| formula | case | theory | remark | vacuum level offset ΔE_vac (positive polar face minus negative polar face) [eV] |
|---|---|---|---|---|
| unsupported (011) nanosheet comprising 8 cationic layers of orthorhombic Pca21-Hf₀.₅Zr₀.₅O₂ | polarization along the c axis, alternating Hf/Zr layers, NH₂⁻ added to the positive side and H⁺ to the negative side, 1 of each per 37 Å² surface cell | PBEsol on r2SCAN+rVV10 geometries | not checked against measurements; sensitive to the arrangement of H | 0.79 |